{"compound": "MgBeZn2O4", "space_group": "I-42m", "method": "r2SCAN", "orientationally averaged effective hole mass (harmonic average) [m_e]": 0.927}
{"compound": "Co4CuIn", "space_group": "F-43m", "method": "r2SCAN", "calculated band gap [eV]": 0.00}